Compound & Symmetry & System & Method & Remark & Result \\
\hline
Ru atom inserted into amorphous La$_2$Hf$_2$O$_7$ & - & charge -1, Fermi level at mid-gap, mean over cells' lowest sites & HSE06 on r2SCAN geometries & not checked against measurements; a learned potential made the glass & incorporation energy relative to an isolated Ru atom -1.14 eV \\
Au atom inserted into amorphous Si$_3$N$_4$ & - & charge 0, mean over cells' lowest sites & r2SCAN & not checked against measurements; a learned potential made the glass; the guest binds to a flaw of the glass in some cells & solution energy with bulk gold as the reference state 2.35 eV; incorporation energy relative to an isolated Au atom -1.08 eV \\
CoSi$_2$ & Fm$\bar{3}$m & Ir replacing Si, rich limits set by the pure elements or spontaneous vacancies, ignoring other compounds & optB86b-vdW on r2SCAN geometries & not checked against measurements & Ir impurity formation energy in the Co-rich limit, referenced to bulk Ir 0.13 eV; Ir impurity formation energy in the Si-rich limit, referenced to bulk Ir 0.81 eV \\
RuO$_2$ & P4$_2$/mnm & V_Ru–B complex, B next to 3 O, including the vacancy's formation, B taken from B2H6 with release of H2, removed Ru referred to the pure element & RPBE on rescaled r2SCAN geometries & not checked against measurements; run without spin, though r2SCAN would give the crystal moments & heat of solution without zero-point correction -1.45 eV; E$_{sol}$ incl. r2SCAN ZPE -1.72 eV \\
Mo$_2$C & Pbcn & V_C–S complex, S next to 6 Mo, including the vacancy's formation, S taken from H2S with release of H2, removed C referred to the pure element & r2SCAN+rVV10 on rescaled r2SCAN geometries & not checked against measurements & heat of solution without zero-point correction 2.01 eV; E$_{sol}$ incl. r2SCAN ZPE 1.95 eV \\
IrSi & Pnma & Os replacing Ir & r2SCAN & not checked against measurements & heat of solution of osmium (references: bulk Os and bulk Ir) 0.95 eV \\
Ta & Im$\bar{3}$m & substitutional Pd & r2SCAN & not checked against measurements & E$_{sol}$(Pd) vs. bulk Pd -0.78 eV \\
TaTiN$_2$ & I4$_1$/amd & V_Ti–F complex, F next to 6 N and 2 Ta and 1 Ti, including the vacancy's formation, F taken from F2 gas, removed Ti referred to the pure element & r2SCAN+rVV10 on rescaled r2SCAN geometries & not checked against measurements; the real crystal is probably full of vacancies, unlike this ideal one & heat of solution without zero-point correction 0.66 eV; E$_{sol}$ incl. r2SCAN ZPE 0.70 eV \\
AlTa$_2$C & P6$_3$/mmc & V_Al–N complex, N next to 3 Al and 2 Ta, including the vacancy's formation, N taken from NH3 with release of H2, removed Al referred to the pure element & PBEsol on rescaled r2SCAN geometries & not checked against measurements; a site further from the vacancy may bind it more & heat of solution without zero-point correction 2.77 eV; E$_{sol}$ incl. r2SCAN ZPE 2.37 eV \\
single W impurity atom in glassy SiOₓ with x = 1.5 & - & charge +1, Fermi level at mid-gap, mean over cells' lowest sites & r2SCAN & not checked against measurements; the glass is a bond-switching model & solution energy with bulk tungsten as the reference state 5.30 eV; incorporation energy relative to an isolated W atom -2.62 eV \\
one excess Ge atom in hydrogenated a-Si with 10% H & - & charge 0, mean over cells' lowest sites & r2SCAN & not checked against measurements; a learned potential made the glass & solution energy with bulk germanium as the reference state -0.31 eV; incorporation energy relative to an isolated Ge atom -4.18 eV \\
Zr & P6$_3$/mmc & substitutional Ir & RPBE on r2SCAN geometries & not checked against measurements & E$_{sol}$(Ir) vs. bulk Ir -0.67 eV \\
Si-rich a-SiN:H with 13 at.% H (Si$_{52}$N$_{56}$H$_{16}$ model) & - & one Ar atom, at one cell's lowest site, centred 2.22 Å from the nearest atom of the undisturbed glass, closest contact Ar to H 2.39 Å & rev-vdW-DF2 on r2SCAN+rVV10 geometries & not checked against measurements; the glass is a bond-switching model & E$_{sol}$ (vs. free gas, < 0 if bound) 0.21 eV \\
MoC & P$\bar{6}$m2 & interstitial Rh atom & RPBE on r2SCAN geometries & not checked against measurements; it pushes an atom of C off its site & E$_{sol}$(Rh) vs. bulk Rh 8.67 eV \\
Ni$_2$Si & Pnma & V_Ni–S complex, the lowest of the inequivalent Ni sites, S next to 8 Ni, one Si atom moved from its own site to a site of Ni, including the vacancy's formation, S taken from S2 gas, removed Ni referred to the pure element & RPBE on rescaled r2SCAN geometries & not checked against measurements & heat of solution without zero-point correction 2.82 eV; E$_{sol}$ incl. r2SCAN ZPE 2.85 eV \\
TaC & Fm$\bar{3}$m & Be replacing Ta & optB86b-vdW on r2SCAN geometries & not checked against measurements & heat of solution of beryllium (references: bulk Be and bulk Ta) 2.84 eV \\
WSi$_2$ & I4/mmm & Zr replacing Si, rich limits set by the pure elements or spontaneous vacancies, ignoring other compounds & RPBE on r2SCAN geometries & not checked against measurements; may not be converged with the cell's size & Zr impurity formation energy in the W-rich limit, referenced to bulk Zr 1.74 eV; Zr impurity formation energy in the Si-rich limit, referenced to bulk Zr 2.20 eV \\
WC & P$\bar{6}$m2 & interstitial Fe atom & PBEsol on r2SCAN geometries & not checked against measurements & E$_{sol}$(Fe) vs. bulk Fe 5.94 eV \\
In$_2$O$_3$ in non-crystalline form & - & one H2 molecule, at one cell's lowest site, centred 2.63 Å from the nearest atom of the undisturbed glass, closest contact H to O 2.37 Å & r2SCAN on r2SCAN+rVV10 geometries & not checked against measurements; a learned potential made the glass; for the intact gas, which may also react with the glass & E$_{sol}$ (vs. free gas, < 0 if bound) 0.05 eV \\
IrAl & Pm-3m & Ta on Al's site & PBEsol on r2SCAN geometries & not checked against measurements; may not be converged with the cell's size & heat of solution of tantalum (references: bulk Ta and bulk Al) 1.91 eV \\
TaN & P$\bar{6}$2m & Y replacing Ta, the lowest of the inequivalent sites, rich limits set by the pure elements or spontaneous vacancies, ignoring other compounds & optB86b-vdW on r2SCAN geometries & not checked against measurements; may not be converged with the cell's size & Y impurity formation energy in the Ta-rich limit, referenced to bulk Y -0.63 eV; Y impurity formation energy in the N-rich limit, referenced to bulk Y -3.31 eV \\
ZrSi2 & Cmcm & Co on Zr's site & optB86b-vdW on r2SCAN geometries & not checked against measurements & heat of solution of cobalt (references: bulk Co and bulk Zr) 2.89 eV \\
TiSi$_2$ & Cmcm & interstitial Cl atom, most stable site, Cl next to 4 Si and 3 Ti, host Si displaced off the lattice sites, Cl taken from HCl with release of H2 & PBEsol on rescaled r2SCAN geometries & not checked against measurements & heat of solution without zero-point correction 6.54 eV; E$_{sol}$ incl. r2SCAN ZPE 6.56 eV \\
NiSi$_2$ & Fm$\bar{3}$m & La replacing Ni & optB86b-vdW on r2SCAN geometries & not checked against measurements & heat of solution of lanthanum (references: bulk La and bulk Ni) 5.18 eV \\
TaSi$_2$ & P6$_2$22 & Os replacing Si & optB86b-vdW on r2SCAN geometries & not checked against measurements & heat of solution of osmium (references: bulk Os and bulk Si) 1.89 eV \\
TiSi & Pnma & interstitial Fe atom & RPBE on r2SCAN geometries & not checked against measurements & E$_{sol}$(Fe) vs. bulk Fe 2.05 eV \\
an extra Co atom in amorphous Zn2SiO4 & - & charge -1, Fermi level at mid-gap, mean over cells' lowest sites & DD-PBE0 on r2SCAN geometries & not checked against measurements; a learned potential made the glass & incorporation energy relative to an isolated Co atom 0.12 eV \\
Pd$_2$Si & P$\bar{6}$2m & Ta replacing Pd, the lowest of the inequivalent sites, rich limits set by the pure elements or spontaneous vacancies, ignoring other compounds & RPBE on r2SCAN geometries & not checked against measurements & Ta impurity formation energy in the Pd-rich limit, referenced to bulk Ta 1.10 eV; Ta impurity formation energy in the Si-rich limit, referenced to bulk Ta 0.11 eV \\
Zn atom inserted into amorphous Ru$_{72}$B$_{28}$ & - & relaxed from the largest voids, mean over sites & PBEsol on r2SCAN geometries & not checked against measurements; a learned potential made the glass & solution energy with bulk zinc as the reference state 0.81 eV \\
Re & P6$_3$/mmc & N bound to a monovacancy, N next to 5 Re, including the vacancy's formation, N taken from NH3 with release of H2 & RPBE on rescaled r2SCAN geometries & not checked against measurements & heat of solution without zero-point correction 3.61 eV; E$_{sol}$ incl. r2SCAN ZPE 3.21 eV \\
Pd & Fm$\bar{3}$m & interstitial He atom, most stable site, He taken from He gas & r2SCAN+rVV10 on rescaled r2SCAN geometries & not checked against measurements; run without spin, though r2SCAN would give the crystal moments & heat of solution without zero-point correction 3.71 eV; E$_{sol}$ incl. r2SCAN ZPE 3.80 eV \\
isolated Ir atom dissolved interstitially in a-C:H (H atomic fraction 36%) & - & charge -1, Fermi level at mid-gap, mean over cells' lowest sites & r2SCAN & not checked against measurements; the glass is a bond-switching model; charge or spin leaves the guest in some cells & solution energy with bulk iridium as the reference state 2.25 eV; incorporation energy relative to an isolated Ir atom -4.85 eV \\